When Y6Se5S [C2/m] is calculated with DFT-r2SCAN, the mean Bader basin volume (Y) is 16.1 Å³, the mean Bader basin volume (Se) is 31.7 Å³ and the mean Bader basin volume (S) is 27.6 Å³.
We ran DFT-r2SCAN on Fe2MnAl [P4mm] and found that its absorption of a small sphere in water (400 to 700 nm) is 16 μm²/μm³ and its absorption of a small sphere in water (700 to 1350 nm) is 5.6 μm²/μm³.
When AgUBr6 [C2] is calculated with r²SCAN+rVV10 shifted to the HSE06 gap, the computed onset above band gap is 0.02 eV, the onset of direct absorption at 10 per μm is 2.38 eV, the direct absorption at 589 nm is 0.00 per μm and the efficiency of an ideal solar cell 0.5 μm thick by direct absorption is 15.7 %.
We ran DFT-r2SCAN on Sc2Pd3Zn2 [C2/m] and found that its plasma frequency is 4.31 eV, its rms Fermi velocity is 4.99 ×10⁵ m/s, its resistivity times mean free path is 14.5 ×10⁻¹⁶ Ω m², its lowest plasma frequency is 3.68 eV, its highest plasma frequency is 4.92 eV and its resistivity times mean free path along best axis is 11.6 ×10⁻¹⁶ Ω m².
We ran r²SCAN+U on PbNiO3 [R3c] and found that its gap slope with pressure is -3.5 meV/GPa, its computed gap slope with log volume is 0.51 eV, its computed least direct gap slope with log volume is 0.08 eV, its log moment slope with log volume is 0.10 and its hydrostatic bulk modulus is 147 GPa.
When Ca5Al2Bi [I4/mcm] is calculated with DFT-r2SCAN, the resistivity times mean free path along worst axis is 56.0 ×10⁻¹⁶ Ω m² and the spin polarisation of current is -20 %.
When SrCoZr2N4 [Cmcm] is calculated with r²SCAN shifted to the HSE06 gap, the computed onset above band gap is 0.36 eV, the onset of direct absorption at 10 per μm is 1.48 eV, the direct absorption at 589 nm is 23 per μm and the efficiency of an ideal solar cell 0.5 μm thick by direct absorption is 22.1 %.
When the 193Ir Mössbauer parameters of Cs3LiIrO4 [C2/c] is calculated with DFT-r2SCAN, the isomer shift against Ir metal (Ir) is 1.78 mm/s.